Calculated properties

According to DFT-PBE, Bi_Hf in pyrochlore Y2Hf2O7 (1 in 8) has a cell length a of 10.58 angstrom, an average distance from the dopant site to its 6 nearest neighbors of 2.253 angstrom and an atomic volume change ΔΩ/Ω0 of 2.289 %.